formula, symmetry, system, functional, remark, result
MoReS₄, No. 6, uniaxial strain ∥ [100]: -0.5%, r²SCAN+D3(BJ), -, atomic volume 17.7 Å³/atom
InGa₅P₆, No. 8, -, PET-MAD-S 1.6 (machine-learned potential), -, heat of formation -0.47 eV per atom
Hf₂VS₆, No. 164, -, PBE+D3(BJ), -, total magnetic moment per atom 0.11 μ_B/atom
Ga2Al3As5, I-4m2, -, r²SCAN+D3(BJ), -, electron band mass 0.16 m_0
Mg3Y2P4, P-43m, -, r2SCAN, -, directional harmonic mean hole mass ⟨1/mh*⟩⁻¹ 0.593 m_0
ZnGePAs, No. 156, -, MACE-MPA-0 (machine-learned potential), without LO-TO splitting, maximum zone-center phonon frequency (no LO-TO splitting) 352 cm^-1
WZrS₃Se, No. 156, +1.2% biaxial strain parallel to (0001), GFN1-xTB (tight binding), doubtful: it relaxed to a cell whose proportions differ from the given one's by over 8%, atomic volume 19.8 Å³/atom
CuAl2-type Pb₂Au, -, -, PBEsol, without LO-TO splitting, maximum zone-center phonon frequency (no LO-TO splitting) 128 cm^-1